Computed values

HSE06 + spin-orbit coupling gives free holes in Cd1 Cu2 O4 [I4<sub>1</sub>/a] a maximum S²σ/τ at 300 K of 9.3 ×10¹⁰ W/(m K² s), a maximum S²σ/τ at 600 K of 17 ×10¹⁰ W/(m K² s) and a maximum S²σ/τ at 900 K of 19 ×10¹⁰ W/(m K² s).